| Formula | Space group | Case | Theory | Remark | Formation energy [eV] |
|---|---|---|---|---|---|
| HgMgSe2 | P3m1 | neutral vacancy on the selenium sublattice (next to 3 Hg and 1 Mg), 36-atom cell, μi = μi(pure element) | DFT-PBEsol | doubtful: it includes the strain energy of another functional's geometry | 1.53 |
| ZnCdO2 | Pmm2 | neutral vacancy on the cadmium sublattice, (100) biaxial strain ε = +1% (indexed on the ordered crystal's axes), 32 atoms per cell, elemental reference states | SevenNet-l3i5 (machine-learned potential) | - | 3.98 |
| In3Al2P2As3 | Cm | neutral Al-on-P antisite (site 2 of 2), 30-atom cell, from the pure elements | DFT-PBEsol | doubtful | 2.96 |
| LaB4C2 | P4/mmm | neutral vacancy on the boron sublattice, 28-atom cell, μi = μi(pure element) | DFT-PBEsol | doubtful: it includes the strain energy of another functional's geometry | -0.78 |
| Bi3As5 | R3m | neutral H interstitial, 32-atom cell, Bi-rich | MACE-MPA-0 (machine-learned potential) | - | 0.62 |
| SrI2 | Pnma | neutral vacancy on the iodine sublattice (3-fold site), 24-site supercell, μ_Sr at the Sr-rich limit | SevenNet-0 (machine-learned potential) | - | -0.86 |
| Al2InScO6 | P-3m1 | neutral vacancy on the oxygen sublattice (site 1 of 3), 30-atom cell, μi = μi(pure element) | DFT-PBE | doubtful: it includes the strain energy of another functional's geometry | 6.42 |
| cubic Laves phase Ir2Y | - | neutral vacancy on the yttrium sublattice, 24-site supercell, μ_Y at the Y-rich limit | DFT-r2SCAN | - | 3.52 |
| ZnCdMg4As4 | P1 | neutral zinc-on-arsenic antisite (next to 1 Cd and 6 Mg), 30-atom cell, μi = μi(pure element) | revPBE | doubtful: it includes the strain energy of another functional's geometry | 2.58 |
| CaCsH3 | R-3m | neutral vacancy on the cesium sublattice, (111) biaxial strain ε = -1% (indexed on the ordered crystal's axes), 45 atoms per cell, elemental reference states | DFT (LDA) | - | 3.87 |
| hcp Al | - | neutral interstitial nitrogen, referenced to the elemental phases, 36 atoms per supercell, biaxial ε∥ = -2.4% in (0001) | SevenNet-0 (machine-learned potential) | - | -0.76 |
| In2NP | R3m | neutral H interstitial, 28-atom cell, from the pure elements | DFT-PBEsol | - | -0.40 |
| TiZrBa2O6 | Fm-3m | neutral vacancy on the zirconium sublattice, 40-atom cell, μi = μi(pure element) | DFT-PBEsol | doubtful: it includes the strain energy of another functional's geometry | 15.65 |
| Sn2ZrHfS8 | P3m1 | neutral vacancy on the sulfur sublattice (site 2 of 8), 36-atom cell, μi = μi(pure element) | PBE+D3(BJ) | - | 1.78 |
| Zn3CdS3Se | Cm | neutral sulfur interstitial, 32-atom cell, μi = μi(pure element) | DFT-r2SCAN | doubtful: it includes the strain energy of another functional's geometry | 2.24 |
| HfTiB4 | P6/mmm | neutral Ti vacancy, 24-atom cell, from the pure elements | SCAN | doubtful: it includes the strain energy of another functional's geometry | 5.66 |